* As on Ga's site with added H near the interface of Al2O3 on cation-terminated In0.5Ga0.5As(001), 0.6 Å into In0.5Ga0.5As from interface 1 (cation-terminated top (001) face of In0.5Ga0.5As, in contact with Al2O3): HISS (remark: one site in one model; shallow levels aren't counted; the passivant doesn't stay bonded at the defect; includes a wider rearrangement of the stack) preferred charge state in the p-type limit (Fermi level at the In0.5Ga0.5As VBM) 3 e, q (EF at In0.5Ga0.5As CBM) 1 e
* As_Ga near the interface of pseudomorphic In0.5Ga0.5As on InP(001), 5.2 Å inside the In0.5Ga0.5As layer from interface no. 1, 4-fold As coordination: HISS (remark: one site in one model; shallow levels aren't counted) preferred charge state in the p-type limit (Fermi level at the In0.5Ga0.5As VBM) 2 e, q (EF at In0.5Ga0.5As CBM) 0.00 e